Simulation summary

| formula | symmetry | system | theory | defect formation energy [eV] |
|---|---|---|---|---|
| CsK2InCl6 | R3 | neutral K-on-Cs antisite, 40-atom cell, from the pure elements | MACE-MPA-0 (machine-learned potential) | 0.12 |